Crystal; Symmetry; System; Theory; Result
Ge3N4; P31c; (0001) surface, ending in 3 N over 3 Ge and, on the other side, ending in 3 N over Ge3N; r2SCAN; "average surface energy of the two slab faces 2.10 J/m^2; lowest empty surface level below the bottom of the conduction band 0.57 eV; average isotropic surface stress (positive = tensile) -0.1 N/m"
GdFe4Al8; I4/mmm; (100) surface, ending in Al over Al and 4 Fe and, on the other side, ending in GdAl4 over Al; r2SCAN; "average surface energy of the two slab faces 1.63 J/m^2; average isotropic surface stress (positive = tensile) 1.3 N/m"
DyScSb (101) surface; P4/nmm; top layer Dy, then Dy and, on the other side, top layer Sc, then Sb; r²SCAN+rVV10; "average surface energy of the two slab faces 1.49 J/m^2; average isotropic surface stress (positive = tensile) 0.8 N/m"
La₂Pd₂In (110) surface; P4/mbm; top layer La, then 2 In and, on the other side, top layer Pd, then La₂Pd₂; r2SCAN; "average surface energy of the two slab faces 1.05 J/m^2; average isotropic surface stress (positive = tensile) 0.9 N/m"
Zr₈Co₂IrCu (001) surface; C222; top layer 2 Zr, then Zr and, on the other side, top layer Zr, then CoCu; r2SCAN; "average surface energy of the two slab faces 1.80 J/m^2; average isotropic surface stress (positive = tensile) 0.8 N/m"
β-diplatinum silicide (0001) surface; -; top layer Pt₃Si₂, then Pt₃Si and, on the other side, top layer Pt₃Si, then Pt₃Si₂; r2SCAN; "average surface energy of the two slab faces 1.65 J/m^2; average isotropic surface stress (positive = tensile) 2.3 N/m"
YHg₂ (0001) surface; P6/mmm; top layer Y, then 2 Hg and, on the other side, top layer 2 Hg, then Y; r2SCAN; "average surface energy of the two slab faces 1.01 J/m^2; average isotropic surface stress (positive = tensile) -0.1 N/m"
Y11Ni4In9; Cmmm; (010) surface, ending in half a plane of In over 2 In and, on the other side, ending in half a plane of In over 2 Y; r2SCAN; "average surface energy of the two slab faces 1.26 J/m^2; average isotropic surface stress (positive = tensile) 0.4 N/m"
CaIrO3; Cmcm; (001) surface, ending in CaO over O and, on the other side, ending in O over Ir; r2SCAN; "average surface energy of the two slab faces 1.69 J/m^2; average isotropic surface stress (positive = tensile) -0.4 N/m"
VMnAs (110) surface; P4/nmm; top layer V, then MnAs and, on the other side, top layer MnAs, then V; r2SCAN; "average surface energy of the two slab faces 1.44 J/m^2; average isotropic surface stress (positive = tensile) 0.5 N/m"
Sr3Ir4Sn4; I-43m; (211) surface, ending in Sr (out of SrIrSn) over Sn and, on the other side, ending in IrSn (out of SrIrSn) over 2 Ir; r2SCAN; "average surface energy of the two slab faces 1.10 J/m^2; average isotropic surface stress (positive = tensile) 1.3 N/m"
AgInSeS (011) surface; I2₁2₁2₁; top layer Ag, then Se and, on the other side, top layer S, then In; r²SCAN+rVV10; "average surface energy of the two slab faces 0.50 J/m^2; average isotropic surface stress (positive = tensile) 0.1 N/m"